{"compound": "NaRb5Se3", "space_group": "P-62m", "method": "PBE", "CBM effective mass [m_0]": 0.27}
{"compound": "NbTiSr2O6", "space_group": "P4/mmm", "method": "MACE-MPA-0 (machine-learned potential)", "modulus of rigidity (Hill average) [GPa]": 90.18, "Young's modulus E in the Hill approximation [GPa]": 230.5, "elastic stiffness coefficient c11 [GPa]": 331.1, "elastic stiffness coefficient c12 [GPa]": 92.75, "elastic stiffness coefficient c13 [GPa]": 97.53, "elastic stiffness coefficient c33 [GPa]": 318.7}
{"compound": "SiC3", "space_group": "P-4m2", "system": "+3% biaxial strain in the (001) plane", "method": "LDA", "strain energy Es [meV/atom]": 26.47, "average in-plane stress (tensile positive) [GPa]": 17.00}
{"compound": "ZrN", "space_group": "P63/mmc", "system": "-1.5% biaxial strain in the (0001) plane", "method": "PBE", "lattice parameter a [angstrom]": 3.146, "lattice parameter c [angstrom]": 5.536, "volumetric mass density [g/cm^3]": 7.365, "mean nearest-neighbour distance [angstrom]": 2.284, "shortest N nearest-neighbour distance [angstrom]": 2.284, "first-shell N bond distance (max.) [angstrom]": 2.284, "lab value": "unstrained ZrN (cubic, Fm-3m): density 7.09 g/cm³ (298 K)"}
{"compound": "WZrO5", "space_group": "I4mm", "method": "r²SCAN", "remark": "doubtful", "hole conductivity effective mass (directional harmonic mean) [m_0]": 1.609}
{"compound": "ordered Cd0.75Zn0.25Te", "space_group": "Cm", "system": "-1.5% biaxial strain in the (001) plane", "method": "bond-order (force field)", "cell volume per atom [Å3/atom]": 31.8}
{"compound": "V2TaN3", "space_group": "P-6m2", "method": "rev-vdW-DF2", "cell volume per atom [Å3/atom]": 9.4}
{"compound": "In2SeS", "system": "sheet, -1% biaxial strain in its plane", "method": "HSE03", "remark": "doubtful", "ionization potential (IP) [eV]": 6.71}